1. LaYGeI2 [R3m]: PET-OMAD-S+D3(BJ) (machine-learned potential) lowest zone-center optical phonon frequency (negative if imaginary) 57.49 cm-1
2. NiCoGeSi [Pmc2<sub>1</sub>]: PET-OMat-S (machine-learned potential) lowest zone-center optical phonon frequency (negative if imaginary) 126.6 cm-1
3. PtTiGe<sub>2</sub> [Pmn2<sub>1</sub>]: PET-MAD-S 1.6 (machine-learned potential) lowest zone-center optical phonon frequency (negative if imaginary) 71.05 cm-1
4. MoTiN<sub>2</sub> [P-6m2]: SevenNet-l3i5 (machine-learned potential) lowest zone-center optical phonon frequency (negative if imaginary) 127.8 cm-1
5. BiSbSeTe<sub>2</sub> [P2/m]: r2SCAN+D3(BJ) lowest zone-center optical phonon frequency (negative if imaginary) 40.66 cm-1
6. ordered Mg<sub>0.4</sub>Hg<sub>0.4</sub>Zn<sub>0.2</sub>Te [Cm]: PET-OMat-S (machine-learned potential) lowest zone-center optical phonon frequency (negative if imaginary) 23.15 cm-1
7. FeMgF<sub>4</sub> [Cmmm]: DFT (r2SCAN) lowest zone-center optical phonon frequency (negative if imaginary) 67.08 cm-1
8. scandium orthoaluminate (ScAlO<sub>3</sub>) [R-3]: DFT-LDA lowest zone-center optical phonon frequency (negative if imaginary) 242.4 cm-1, one-third of the trace of the high-frequency dielectric tensor 4.167, long-wavelength index of refraction (isotropic average) 2.041, Δn (n<sub>e</sub> − n<sub>o</sub>) -0.060
9. Co<sub>2</sub>SbAsS<sub>2</sub> [P2<sub>1</sub>]: PET-OMat-S (machine-learned potential) lowest zone-center optical phonon frequency (negative if imaginary) 111.3 cm-1
10. FeMnB<sub>2</sub> [Pmn2<sub>1</sub>]: MACE-MPA-0 (machine-learned potential) lowest zone-center optical phonon frequency (negative if imaginary) 188.9 cm-1
11. Mo<sub>2</sub>WSi<sub>6</sub> [C222]: DFT-LDA lowest zone-center optical phonon frequency (negative if imaginary) 171.2 cm-1
12. AlCu<sub>2</sub>Ti<sub>3</sub> [Pmmn]: PET-OMat-S (machine-learned potential) lowest zone-center optical phonon frequency (negative if imaginary) 75.59 cm-1
13. ordered W<sub>0.5</sub>Mo<sub>0.5</sub>Si<sub>2</sub> [Cmmm]: PET-OMAD-S (machine-learned potential) lowest zone-center optical phonon frequency (negative if imaginary) 182.1 cm-1
14. WGeSi [I4mm]: PET-OMat-S (machine-learned potential) lowest zone-center optical phonon frequency (negative if imaginary) 173.2 cm-1
15. TaTiGeSi<sub>3</sub> [C2]: PET-OMAD-S (machine-learned potential) lowest zone-center optical phonon frequency (negative if imaginary) 138.9 cm-1
16. CrTi<sub>3</sub>N<sub>4</sub> [C2/m]: SevenNet-0 (machine-learned potential) lowest zone-center optical phonon frequency (negative if imaginary) 81.82 cm-1